First-principles data

r²SCAN predicts that Ga$_{2}$Al$_{2}$SnO$_{8}$ (C2/m) has a net moment of 0.00 μB per atom.
r²SCAN predicts that Mo$_{2}$CH (R-3m) has a net moment of 0.00 μB per atom.
r²SCAN gives Li$_{2}$MgMn$_{3}$GeAs$_{2}$ (P4/nmm) a net moment of 0.00 μB per atom.
r²SCAN predicts that RbB$_{2}$PO$_{6}$ (Pna2$_{1}$) has a net moment of 0.00 μB per atom.
r²SCAN predicts that Fe6GaTe6 (Fmmm) (remark: the magnetic order is undecided) has a net moment of 0.00 μB per atom.
r²SCAN gives PtSnO$_{4}$ (C2/m) a net moment of 0.00 μB per atom.
r²SCAN gives Ga4ON3 (P-43m) a net moment of 0.00 μB per atom.
r²SCAN gives Fe$_{6}$Si$_{2}$B (P-62m) a net moment of 1.48 μB per atom.
r²SCAN+U predicts that Ca$_{2}$AgNi$_{2}$(AsO$_{4}$)$_{3}$ (P2$_{1}$/c) has a net moment of 0.00 μB per atom.
r²SCAN+rVV10 predicts that potassium pentavanadate (K$_{3}$V$_{5}$O$_{14}$) (P31m) has a net moment of 0.00 μB per atom.
r²SCAN predicts that TaVMnCo2NiSb3 (Cm) has a net moment of 0.67 μB per atom.
r²SCAN gives MgTi$_{3}$Pt$_{4}$Ge$_{4}$ (P-43m) a net moment of 0.00 μB per atom.